Computed values

formula, symmetry, system, theory, remark, result
cubic SrTiO3, Pm-3m, interstitial Cr, DD-RSH-CAM, a lower state may be missing; less sure for a partly filled d or f shell; this method missed its lab check, charge-state transition level (+4/+3) referenced to the VBM 1.35 eV; charge-state transition level (+4/+3) under the CBM 2.92 eV; charge-state transition level (+3/+2) referenced to the VBM 1.84 eV; charge-state transition level (+3/+2) under the CBM 2.43 eV
low-k organosilicate glass (SiCOH) with a 1:1 CH3:Si ratio (Si₂₂C₂₂O₃₃H₆₆ supercell), -, "reaction Si-O + H2O → Si-OH + H-O of one molecule with one Si-O bond, at one 1.65 Å bond picked for a low transition state and for a low product, with the attacked Si bonded to 3 O and 1 C, and the leaving O to 2 Si at an angle of 128° to the bond, before the molecule comes", r²SCAN+rVV10, the glass is a bond-switching model, QTAIM charge of the attacked Si center 3.14 e; atoms-in-molecules (AIM) net charge of the leaving oxygen -1.64 e
AlSb, F-43m, interstitial Zn, HSE06, a charge may not be stable; a lower state may be missing; this method missed its lab check, highest thermodynamically stable charge state 2 e
adsorbate-free β-Si₃N₄(0001), -, "etch step *NH2 + *NH → *N + NH3(g) (NH3 forming from NH2 and a neighbouring NH; once the site has reacted with 3 HF), 1.50 nm² cell", rev-vdW-DF2//r²SCAN+rVV10, "not checked against measurements; the initial surface may have a lower form; the surface is metastable, as it has a lower form", "overall reaction energy to the desorbed products 1.92 eV; reaction energy to the adsorbed products, before desorption -0.24 eV"
bare Cu(111), -, "ordered monolayer of the carboxylic acid C3H6O2 (R-COOH → RCOO* + ½ H2, R = ethyl), 4.55 molecules per nm², 1 per cell", BEEF-vdW on rev-vdW-DF2 geometries, this kind of calculation missed its lab check; such changes were mostly too negative, work function difference (coated minus uncoated) -0.89 eV
amorphous HfO₂ with 6.7 OH per 100 Å² of surface, -, "reaction C4H4N* + H* → pyrrole at a full inhibitor layer of pyrrole (bound by pyrrole + OH* → C4H4N* + H2O; 3.3 per nm²), 1.19 nm² cell", transition-state theory on optB88-vdW//r²SCAN+rVV10, r2SCAN+rVV10 missed its lab check on layers' densities and losses; one patch of a glass that a learned potential made, "Arrhenius activation energy for the forward reaction (250 °C) 0.42 eV; lg(k_forward/s⁻¹) at 250 °C 8.8; log10 of the back-reaction rate constant in s⁻¹ at 250 °C 10.9; E_a,des of the gaseous product at 250 °C (Arrhenius) 0.70 eV; log10 k_des (k_des in s⁻¹) for the gaseous product at 250 °C 10.0"
gaseous i-C3F7I, -, name: heptafluoro-2-iodopropane, ωB97X-D3(BJ), -, Hirshfeld charge per F atom -0.06 e; minimum Hirshfeld charge on a single C atom -0.02 e; most positive carbon Hirshfeld atomic charge 0.19 e; Hirshfeld charge on I 0.08 e
quartz (SiO₂), P3₂21, "B-Li pair (B_Si–Liᵢ), charge 0, C1 but nearly C2 symmetry, local vibrational mode: the highest of 4, mostly of atoms other than the defect's B, in a phonon gap", HSE06 at r²SCAN's lattice, "its lab check passed, but had no case like this", vibrational frequency in the harmonic approximation 1047 cm⁻¹
the reaction CH3CH2CH2C* → CH3CH2CHC* + H* on Ru(10-11), -, -, harmonic transition-state theory on RPBE//rev-vdW-DF2, -, "log10(k_f/s⁻¹) at 200 °C 8.4; log10(k_f/s⁻¹) at 300 °C 9.3; log10(k_f/s⁻¹) at 400 °C 9.9; log10 of the reverse rate constant in s⁻¹ at 300 °C, per site at unit coverages 8.2"
formation of InCl₂ and HCl from InCl₃ and a free H atom via gas-phase abstraction, -, -, ωB97M-V//ωB97X-D3(BJ), -, ratio of the Eckart tunneling-corrected to the uncorrected rate constant for the highest TS at 100 °C 1.3; ratio of the Eckart tunneling-corrected to the uncorrected rate constant for the highest TS at 200 °C 1.2; ratio of the Eckart tunneling-corrected to the uncorrected rate constant for the highest TS at 300 °C 1.1; ratio of the Eckart tunneling-corrected to the uncorrected rate constant for the highest TS at 400 °C 1.1
reaction Rh(C2H4)* → Rh* + C2H4* on Si-terminated MnP-type RhSi(011) (axes b < a < c), -, -, RPBE//rev-vdW-DF2, -, reaction barrier measured from the adsorbed reactant 1.34 eV
gas-phase dissociative electron attachment e⁻ + W(NtBu)2 → W(NtBu)⁻ + NtBu, -, -, r²SCAN-D4//ωB97X-D3(BJ), not checked against measurements, thermodynamic threshold energy at 0 K 4.80 eV